Crystal; Symmetry; Theory; Result
Ra2NbMoO6; Fm-3m; r2SCAN with spin–orbit coupling; "orbital moment μL of Nb for spins parallel to the c axis -0.009 Bohr magnetons; orbital moment μL of Mo for spins parallel to the c axis -0.059 Bohr magnetons; orbital moment μL of O for spins parallel to the c axis 0.002 Bohr magnetons; orbital magnetic moment of niobium with spins along the a axis 0.001 Bohr magnetons; orbital magnetic moment of molybdenum with spins along the a axis -0.055 Bohr magnetons; orbital magnetic moment of oxygen with spins along the a axis 0.001 Bohr magnetons"
Al3 Co2 Pt1 Zr3; #189; r2SCAN with spin–orbit coupling; orbital moment μL of Co for spins parallel to the c axis 0.043 Bohr magnetons
V2 W1; #164; r2SCAN with spin–orbit coupling; orbital moment μL of V for spins parallel to the c axis -0.021 Bohr magnetons
Ni2PdPt; P4/mmm; r2SCAN with spin–orbit coupling; "orbital moment μL of Pd for spins parallel to the c axis 0.001 Bohr magnetons; orbital moment μL of Pt for spins parallel to the c axis 0.135 Bohr magnetons; orbital magnetic moment of nickel with spins along the a axis 0.047 Bohr magnetons; orbital magnetic moment of palladium with spins along the a axis 0.024 Bohr magnetons; orbital magnetic moment of platinum with spins along the a axis 0.128 Bohr magnetons"
As1 Mn1 Na1 O4; #62; r2SCAN with spin–orbit coupling; "orbital magnetic moment of manganese with spins along the a axis 0.001 Bohr magnetons; orbital moment μL of Mn for spins parallel to the c axis 0.002 Bohr magnetons"
L10 MnPd; -; r2SCAN with spin–orbit coupling; "orbital moment μL of Mn for spins parallel to the c axis 0.011 Bohr magnetons; orbital magnetic moment of manganese with spins along the a axis 0.009 Bohr magnetons"
Mg1 Ni10 Y1; #47; r2SCAN with spin–orbit coupling; "orbital magnetic moment of yttrium with spins along the a axis -0.005 Bohr magnetons; orbital moment μL of Y for b-axis magnetisation -0.004 Bohr magnetons"
Al1 Ca2 Fe1 O5; #62; r2SCAN with spin–orbit coupling; "orbital magnetic moment of iron with spins along the a axis 0.017 Bohr magnetons; orbital moment μL of Fe for b-axis magnetisation 0.016 Bohr magnetons"